Calculated properties

r²SCAN gives NaBaPt2Pb4 (Amm2) a Ba 5p orbital occupancy per atom of 5.9, a Ba 5p-band center vs. E_F (occupied states) of -13.98 eV, a Pt 5d orbital occupancy per atom of 9.1, a Pt 5d-band center vs. E_F (occupied states) of -2.96 eV, a Pb 6s orbital occupancy per atom of 1.7 and a Pb 6s-band center vs. E_F (occupied states) of -8.48 eV.
r²SCAN gives Ca6TaO8 (Fm-3m) a Ta 5d orbital occupancy per atom of 2.7, a Ta 5d-band center vs. E_F (occupied states) of -6.95 eV, an O 2p orbital occupancy per atom of 5.3 and an O 2p-band center vs. E_F (occupied states) of -6.24 eV.
r²SCAN gives Ni4Sn (Imma) a Ni 3d orbital occupancy per atom of 8.9, a Ni 3d-band center vs. E_F (occupied states) of -2.00 eV, a Sn 5s orbital occupancy per atom of 1.5, a Sn 5s-band center vs. E_F (occupied states) of -8.68 eV, a Sn 5p orbital occupancy per atom of 3.1 and a Sn 5p-band center vs. E_F (occupied states) of -4.54 eV.
r2SCAN+rVV10 gives Pb3Sb8S15 (C2/c) a Pb 6s orbital occupancy per atom of 2.0, a barycentre of the filled part of the Pb 6s band referenced to the valence band edge E_v of -6.76 eV, a Pb 6p orbital occupancy per atom of 1.5, a Sb 5s orbital occupancy per atom of 1.8, a barycentre of the filled part of the Sb 5s band referenced to the valence band edge E_v of -8.15 eV and a Sb 5p orbital occupancy per atom of 2.4.
r²SCAN predicts that La2MgNbO6 (P21/c, #14) has an O 2p orbital occupancy per atom of 4.9 and a barycentre of the filled part of the O 2p band referenced to the valence band edge E_v of -5.31 eV.
r²SCAN predicts that Mg3Rh4Sb (R-3m, #166) has a Rh 4d orbital occupancy per atom of 8.8, a Rh 4d-band center vs. E_F (occupied states) of -2.40 eV, a Sb 5s orbital occupancy per atom of 1.5, a Sb 5s-band center vs. E_F (occupied states) of -10.95 eV, a Sb 5p orbital occupancy per atom of 3.4 and a Sb 5p-band center vs. E_F (occupied states) of -4.99 eV.
r²SCAN gives Sr2(OH)2ICl (P3m1, #156) an O 2p orbital occupancy per atom of 5.2, a barycentre of the filled part of the O 2p band referenced to the valence band edge E_v of -2.93 eV, a H 1s orbital occupancy per atom of 0.3, a barycentre of the filled part of the H 1s band referenced to the valence band edge E_v of -5.60 eV, an I 5p orbital occupancy per atom of 5.7 and a barycentre of the filled part of the I 5p band referenced to the valence band edge E_v of -1.32 eV.
r2SCAN+U predicts that BaFeBP2O9 (P-1, #2) has a P 3p orbital occupancy per atom of 1.1, a barycentre of the filled part of the P 3p band referenced to the valence band edge E_v of -5.66 eV, an O 2p orbital occupancy per atom of 5.1 and a barycentre of the filled part of the O 2p band referenced to the valence band edge E_v of -3.19 eV.
r²SCAN gives CrNi6Rh2 (C2/m, #12) a Cr 3d orbital occupancy per atom of 5.0, a Cr 3d-band center vs. E_F (occupied states) of -2.64 eV, a Ni 3d orbital occupancy per atom of 8.8, a Ni 3d-band center vs. E_F (occupied states) of -2.27 eV, a Rh 4d orbital occupancy per atom of 8.3 and a Rh 4d-band center vs. E_F (occupied states) of -3.26 eV.
r2SCAN+rVV10 predicts that KYMgSe3 (Cmcm) has a K 3p orbital occupancy per atom of 6.0, a barycentre of the filled part of the K 3p band referenced to the valence band edge E_v of -13.13 eV, an Y 4d orbital occupancy per atom of 1.8, a Se 4p orbital occupancy per atom of 5.0 and a barycentre of the filled part of the Se 4p band referenced to the valence band edge E_v of -1.53 eV.
r²SCAN gives Mg2In3Sn3 (Pmmm, #47) an In 5s orbital occupancy per atom of 1.4, an In 5s-band center vs. E_F (occupied states) of -4.91 eV, an In 5p orbital occupancy per atom of 2.0, an In 5p-band center vs. E_F (occupied states) of -3.80 eV, a Sn 5s orbital occupancy per atom of 1.6 and a Sn 5s-band center vs. E_F (occupied states) of -6.72 eV.
r²SCAN gives Ti3W (Cmcm, #63) a Ti 3d orbital occupancy per atom of 2.9, a Ti 3d-band center vs. E_F (occupied states) of -1.33 eV, a W 5d orbital occupancy per atom of 5.3 and a W 5d-band center vs. E_F (occupied states) of -1.71 eV.